Sn4S5Se2Te [Cm], neutral S vacancy (site 3 of 4), 24-atom cell, from the pure elements; PBE; formation energy: 0.94 eV
SnSiO4 [Cmmm], neutral Sn vacancy, under +1.5% of biaxial strain in the (001) plane ({001} on the underlying tetragonal axes), 24-atom cell, from the pure elements; LDA (remark: doubtful: it includes the strain energy of another functional's geometry); formation energy: 9.42 eV
Ag1 In1 Te2 [I4̄2d, No. 122], neutral vacancy on the Te sublattice, 32-atom supercell, referenced to the pure elements; PBE; formation energy: 1.66 eV
Al3 Ga1 N4 [Pm, No. 6], neutral Ga-on-Al antisite (site 1 of 3), 32-atom supercell, referenced to the pure elements; PET-OMat-S (machine-learned potential); formation energy: 1.94 eV
As1 In3 P2 [Pmm2, No. 25], neutral In-on-As antisite, 24-atom supercell, referenced to the pure elements; r2SCAN; formation energy: 2.48 eV
HgZnTe2 [P-4m2], neutral Zn interstitial, 32-atom cell, from the pure elements; PBE+D3 (remark: doubtful: it includes the strain energy of another functional's geometry); formation energy: 2.63 eV
auricupride (Cu₃Au), neutral Cu-on-Au antisite, 32-atom simulation cell, Cu-rich chemical potentials; r2SCAN; formation energy: 0.17 eV
Ge3Si [C2/m], neutral Si vacancy, under +0.8% of biaxial strain in the (100) plane ({111} on the underlying cubic axes), 32-atom cell, Si-rich; PBEsol; formation energy: 2.56 eV
Cs1 H2 Rb1 [R3̄m, No. 166], neutral vacancy on the Rb sublattice, 28-atom supercell, referenced to the pure elements; r2SCAN (remark: doubtful: it includes the strain energy of another functional's geometry); formation energy: 2.96 eV
Cd5Zn2SSe6 [R3m], neutral Cd vacancy (site 5 of 5), 42-atom cell, from the pure elements; LDA (remark: doubtful: it includes the strain energy of another functional's geometry); formation energy: 3.42 eV
Hf2 O8 Si1 Sn1 [Imm2, No. 44], neutral vacancy on the Hf sublattice (site 1 of 2), 24-atom supercell, referenced to the pure elements; PBEsol (remark: doubtful); formation energy: 16.57 eV
Hf2 O8 Ti1 Zr1 [Pm, No. 6], neutral vacancy on the O sublattice (next to 2 Hf and 1 Ti), 24-atom supercell, referenced to the pure elements; PBEsol; formation energy: 5.33 eV